1. PdNb2Te5Se [Cm, monoclinic]: r²SCAN+rVV10 density of states N(E) averaged over approximately EF ± 0.4 eV 0.271 states/eV per atom, mixing enthalpy with respect to C2/m PdNb2Se6 and C2/m PdNb2Te6 6.815 meV per atom
2. In9Ga2Sn [Pmmm, orthorhombic], neutral In vacancy (site 6 of 6), 24-atom simulation cell, with respect to the elemental phases: HSE06 hybrid DFT (remark: doubtful: it includes the strain energy of another functional's geometry) formation enthalpy 0.2 eV
3. Rb2HOBr [P21/m], (010) surface, 4.4 Å film: DFT-LDA E_vac − E_CBM 1.9 eV
4. Ta3Nb2VC6 (010) surface [C2/m, monoclinic], 4.7 Å thick film: DFT (PBEsol) density of states N(E) averaged over approximately EF ± 0.2 eV 0.651 states/eV per atom
5. CaCo2Sn2 (100) surface [I4/mmm, tetragonal], 6.3 Å thick film: DFT (PBEsol) computed band-gap energy 0.0 eV
6. Sc4GeSe3 [I4/mmm, tetragonal], neutral Se vacancy (site 2 of 2), periodic cell with 32 atoms: N12 density of states N(E) averaged over approximately EF ± 0.4 eV 0.473 states/eV per atom
7. ScSi [Pnma], (001) surface, 7.9 Å film: r2SCAN meta-GGA avg. NN distance rNN 2.574 angstrom, film thickness t from the outermost nuclear positions 6.759 angstrom, minimum interatomic distance 2.377 angstrom
8. Cr2NiCN [Cmc21, orthorhombic]: DFT (PBEsol) formation enthalpy -0.2 eV/atom
9. Y2Ni3 (110) surface [Cmce, orthorhombic], 8.8 Å thick film: DFT (PBEsol) work function φ 3.5 eV
10. CoPt4, slab model of the (10-11) surface, ~7 Å thick ({733} of the parent cubic lattice): vdW-DF-cx net magnetization 0.5 μB per atom
11. Y5ScN6 [C2/m], Si substituting for N (site 2 of 2), 1 in 24: r²SCAN+D3(BJ)-ATM net spin magnetization integrated over the cell 1 Bohr magnetons, maximum spin magnetic moment on a single atom 0.336 Bohr magnetons
12. Zn6S2Se3Te [P-4m2, tetragonal], neutral Zn vacancy (site 2 of 3), 24-atom simulation cell, with respect to the elemental phases: WC (remark: doubtful: it includes the strain energy of another functional's geometry) formation enthalpy 2.0 eV
13. CaBi [P4/mmm, tetragonal]: DFT (PBEsol) mean atomic volume 30 A^3/atom
14. LaCuIn [P31m, trigonal]: BEEF-vdW density of states N(E) averaged over approximately EF ± 0.4 eV 0.727 states/eV per atom
15. hafnium diselenide [R-3m, rhombohedral]: rVV10 formation enthalpy -1.3 eV/atom
16. CsTe4 [P21/c, monoclinic], neutral native Te interstitial, periodic cell with 40 atoms: r2SCAN meta-GGA maximum host-atom displacement 0.730 angstrom
17. PdAu2Cu2Zn2 [C2/m, monoclinic]: r2SCAN meta-GGA density of states N(E) averaged over approximately EF ± 0.2 eV 0.280 states/eV per atom
18. ordered Cd0.75Hg0.25Se (010) surface [Pmc21, orthorhombic], 14.9 Å thick film: HSE06 hybrid DFT computed lowest direct bandgap 1.537 eV
19. Hf4Te3SeH4I4 [R3m]: DFT-LDA (remark: doubtful: it includes the strain energy of another functional's geometry) formation enthalpy -1.0 eV/atom
20. Ta3B4 [Immm, orthorhombic], Nb substituting for Ta (12-fold site), 1 of 15 replaced: r2SCAN meta-GGA energy of substitution -0.1 eV
21. AuAl [P4/nmm, tetragonal]: r²SCAN+SOC mean atomic volume 17 A^3/atom
22. Hf4ZrS5Se5 [Cm, monoclinic]: rVV10 (remark: without LO-TO splitting) ω_max(Γ) 299 cm⁻¹
23. Sc3PtZn3Si2 (10-10) surface [P-62m, hexagonal], 5.6 Å thick film: r²SCAN+SOC work function φ 3.5 eV
24. Y2FeGa6 (111) surface [Fm-3m, cubic], 14.8 Å thick film: HSE06 hybrid DFT density of states N(E) averaged over approximately EF ± 0.2 eV 0.210 states/eV per atom, spin polarization near the Fermi level 17.60 %, maximum spin magnetic moment on a single atom 2.805 Bohr magnetons